Computed values

compound & case & theory & remark & Co 2p3/2 binding energy shift relative to the substrate peak [eV] & initial-state contribution to the Co 2p3/2 core-level shift relative to the substrate peak [eV] & Co 2p3/2 XPS shift due to final-state effects, measured from the substrate's own peak [eV] \\
\hline
bare Co(0001) & surface Co atom (bonded to 9 Co, and to O of the adsorbate; level with the adsorbate-free surface's top heavy atom; one of 3 alike) beside reacted SOCl2 (split into S (on Co), O (on Co) and 2 × Cl (on Co)), coverage 1.19 per nm² & r2SCAN ΔSCF on r2SCAN+rVV10 geometries & other products may be lower; about the mean of a spin-split line & 0.08 & 0.05 & 0.03 \\